a-SiO2 with a surface OH coverage of 4.1 per nm², reaction O-H* + Ru(EtCp)2 → O-Ru(EtCp)* + EtCpH (Ru(EtCp)2 = bis(ethylcyclopentadienyl)ruthenium) at a full inhibitor layer of bis(dimethylamino)dimethylsilane (bound by SiMe2(NMe2)2 + H* → SiC4H12N* + C2H7N; 2.1 per nm²), less one molecule per cell,, 1.45 nm² supercell, gas pressure 10 Pa by transition-state theory on r2SCAN+rVV10 (remark: not checked against measurements; one patch of a glass that a learned potential made; the reference layer relaxed to a lower form; the slab has a lower form; with estimated vibrations) -> base-10 logarithm of the product desorption rate constant in s⁻¹ at 250 °C 6.3, log10 of the reaction probability per impingement at T = 250 °C -20.7
bare (110) face of tungsten, reaction WF6 → WF5* + F* at a full inhibitor layer of butanethiol (bound by BuSH → C4H9S* + ½ H2; 6.1 per nm²), less one molecule per cell,, 1.48 nm² of surface per supercell by rev-vdW-DF2//r2SCAN+rVV10 (remark: not checked against measurements; the inhibitors move aside, over an unknown barrier; the reference layer relaxed to a lower form) -> energy of the adsorbed products relative to the separated reactants -1.94 eV
bare (110) face of molybdenum, reaction C5H13O2Si* + H2 → C5H14O2Si + H* at a full inhibitor layer of trimethoxy(propyl)silane (bound by Si(nPr)(OMe)3 → SiC5H13O2* + CH2O* + ½ H2; 2.0 per nm²), 1.54 nm² supercell, gas pressure 10 Pa by transition-state theory on rev-vdW-DF2//r2SCAN+rVV10 (remark: r2SCAN+rVV10 missed its lab check on layers' densities and losses; with estimated vibrations) -> E_a for desorption of the gaseous product (Arrhenius, 250 °C) 1.45 eV, base-10 logarithm of the product desorption rate constant in s⁻¹ at 250 °C 7.2
clean (100)-oriented TiN surface, reaction [C6H6N]* + GaCl3 → Cl* + [C6H6N]GaCl2 at a full inhibitor layer of aniline (bound by aniline → C6H6N* + ½ H2; 4.5 per nm²), 1.78 nm² supercell, gas pressure 10 Pa by transition-state theory on r2SCAN+rVV10 (remark: not checked against measurements; an unconfirmed saddle; its electronic state is in doubt; with estimated vibrations) -> Arrhenius activation energy at 250 °C, relative to the adsorbed state 1.56 eV, log10 of the forward prefactor in s⁻¹ at 250 °C, with the adsorbed state as the initial state 13.1, log10 of the first-order rate constant for reaction of the adsorbed species, in s⁻¹, at 250 °C -1.9
bare (0001) face of ruthenium, reaction [C6H5N]H* + Rh(acac)3 → [C6H5N]Rh(acac)2* + Hacac (Rh(acac)3 = tris(acetylacetonato)rhodium) at a full inhibitor layer of aniline (bound by aniline → C6H6N* + ½ H2; 1.9 per nm²), 1.57 nm² of surface per supercell by r2SCAN+rVV10 -> H–O distance of the forming or breaking bond in the activated complex 0.99 Å, Rh–N distance of the forming or breaking bond in the activated complex 2.14 Å, N–H distance of the forming or breaking bond in the activated complex 2.11 Å, smaller reactive Rh-O separation at the transition state 2.11 Å, longer reacting Rh–O bond distance at the saddle point 3.51 Å
bare (111) face of copper, HfCl4 adsorbed on a full inhibitor layer of imidazole (bound by imidazole → C3H3N2* + ½ H2; 6.1 per nm²), less one molecule per cell,, 1.48 nm² of surface per supercell by transition-state theory on optB88-vdW//r2SCAN+rVV10 (remark: not checked against measurements; with estimated vibrations) -> Arrhenius activation energy of molecular desorption at 250 °C 0.87 eV, 150 °C rate constant for desorption as the intact molecule, as log10(k/s⁻¹) 6.4, 250 °C rate constant for desorption as the intact molecule, as log10(k/s⁻¹) 8.4, 350 °C rate constant for desorption as the intact molecule, as log10(k/s⁻¹) 9.8
bare a-HfO2, bis(ethylbenzene)molybdenum adsorbed, 1.19 nm² of surface per supercell by r2SCAN+rVV10 (remark: crowded by its periodic images; one patch of a glass that a learned potential made) -> change in the cell's dipole moment on adsorption (positive if its positive end points outward) 0.72 e Å, zero-point energy correction to the adsorption energy 0.04 eV, harmonic adsorption entropy at 250 °C and 1 bar -209 J/(mol K)
NH2/H-terminated Si(100)-(2×1) (one of each per dimer, all NH2 on the same side of the dimer row), tricarbonyl(trimethylenemethane)ruthenium adsorbed, 1.18 nm² of surface per supercell by transition-state theory on rev-vdW-DF2//r2SCAN+rVV10 (remark: not checked against measurements) -> 150 °C rate constant for desorption as the intact molecule, as log10(k/s⁻¹) 12.8
amorphous Si3N4 film surface with NH2 and NH site densities of 4.3 and 4.3 nm⁻², respectively, reaction C4H7O2* + H2O → nPrCOOH + OH* at a full inhibitor layer of butanoic acid (bound by nPrCOOH + NH2* → C4H7O2* + NH3; 4.3 per nm²), 1.16 nm² supercell, gas pressure 10 Pa by transition-state theory on r2SCAN+rVV10 (remark: this method missed its lab check on layers' densities and losses; its edge-sharing tetrahedra may be unusually reactive; one patch of a glass that a learned potential made; the slab has a lower form; with estimated vibrations) -> E_a for desorption of the gaseous product (Arrhenius, 250 °C) 0.50 eV, log10 A (s⁻¹) for desorption of the gaseous product at 250 °C 17.6, base-10 logarithm of the product desorption rate constant in s⁻¹ at 250 °C 12.7
clean (110)-oriented NiAl surface, reaction MoF6 → MoF5* + F*, 0.92 nm² supercell, gas pressure 10 Pa by transition-state theory on r2SCAN+rVV10 (remark: this method missed its lab check on sticking probabilities; a higher saddle may lie on the way; a lower path may exist; other bonds change too; the adsorbed molecule has a nearly broken bond) -> log10(net TOF / s⁻¹) at 150 °C, without competing reactions 4.2, log10(net TOF / s⁻¹) at 250 °C, without competing reactions 4.2, log10(net TOF / s⁻¹) at 350 °C, without competing reactions 4.1, log10(net TOF / s⁻¹) at 450 °C, without competing reactions 4.0
Si0.5Ge0.5(100)-(2×1):H (1 H per dimer atom), GeCl4 adsorbed, 1.22 nm² of surface per supercell by transition-state theory on optB88-vdW//r2SCAN+rVV10 (remark: not checked against measurements; one random arrangement of the alloy) -> 150 °C rate constant for desorption as the intact molecule, as log10(k/s⁻¹) 11.6, 250 °C rate constant for desorption as the intact molecule, as log10(k/s⁻¹) 12.4, 350 °C rate constant for desorption as the intact molecule, as log10(k/s⁻¹) 12.9
amorphous TiO2 surface of 4.1 OH/nm² carrying the O-MoOCl3* product of the MoOCl4 step O-H* + MoOCl4 → O-MoOCl3* + HCl, reaction MoOCl3* + H2 → MoHCl3(OH)*, 1.46 nm² supercell, gas pressure 10 Pa by transition-state theory on optB88-vdW//r2SCAN+rVV10 (remark: not checked against measurements; one patch of a glass that a learned potential made; the product can fall back, so it assumes a further step that takes 1 s; with estimated vibrations) -> log10(net TOF / s⁻¹) at 150 °C, without competing reactions -19.0, log10(net TOF / s⁻¹) at 250 °C, without competing reactions -17.3, log10(net TOF / s⁻¹) at 350 °C, without competing reactions -16.2, log10(net TOF / s⁻¹) at 450 °C, without competing reactions -15.3
clean C54-TiSi2(001), H2O adsorbed on a full inhibitor layer of ethanol (bound by EtOH → C2H5O* + H*; 5.1 per nm²), 1.57 nm² of surface per supercell by r2SCAN+rVV10 (remark: this method missed its lab check on layers' densities and losses; the reference surface relaxed to a lower form; the slab has a lower form) -> molecular E_ads, negative for exothermic adsorption -0.47 eV
a-Al2O3 with a surface OH coverage of 7.2 per nm², MoCl5 adsorbed on a full inhibitor layer of FC6H4NH2 (bound by FC6H4NH2 + OH* → C6H5NF* + H2O; 3.6 per nm²), 1.11 nm² supercell, gas pressure 10 Pa by transition-state theory on rev-vdW-DF2//r2SCAN+rVV10 (remark: not checked against measurements; one patch of a glass that a learned potential made; the adsorbed precursor is ionized, so this holds only at about one per cell; the slab has a lower form; with estimated vibrations) -> common logarithm of the fraction of sites occupied by the intact molecule at equilibrium at 400 °C, disregarding reactions -8.7
rutile SnO2(110), hydroxylated (terminal OH: 4.7 nm⁻², bridging OH: 4.7 nm⁻²), reaction O-H* + MoOCl4 → O-MoCl4(OH)*, 1.29 nm² of surface per supercell by r2SCAN+rVV10 (remark: not checked against measurements; other bonds change too; sensitive to the slab's thickness) -> energy of the adsorbed products relative to the separated reactants -0.45 eV
w-CoO(0001) with a bridging OH density of 5.7 × 10¹⁴ cm⁻² (Co native oxide model), reaction O-H* + HfCp2Me2 → O-Hf(C5H5)2Me* + CH4 (HfCp2Me2 = bis(cyclopentadienyl)dimethylhafnium), 1.40 nm² of surface per supercell by rev-vdW-DF2//r2SCAN+rVV10 (remark: not checked against measurements; this method nearly closes the oxide's gap) -> energy of the adsorbed products relative to the separated reactants -2.00 eV, ΔE_r for non-interacting reactants going to non-interacting products -1.83 eV, net reaction energy with reactants and products at infinite separation and the surface annealed -2.18 eV, E_des of the gaseous product 0.17 eV